DFT results

hexagonal Sn3Sc5 (P6_3/mcm, #193) (cell and coordinates from the r²SCAN meta-GGA) was studied in HSE06 + Boltzmann transport with a constant mean free path (remark: the same calculation in r2SCAN missed its lab check; a component's sign depends on the scattering that is assumed), where its ordinary low-field Hall coefficient R_H for B ∥ a at 295 K (negative for electrons) equals -4.62 ×10⁻¹⁰ m³/C, its low-field ordinary Hall coefficient R_H at 295 K for B ∥ c equals -3.16 ×10⁻¹⁰ m³/C and its ordinary ⟨R_H⟩ (295 K, B → 0, orientation average) equals -4.13 ×10⁻¹⁰ m³/C.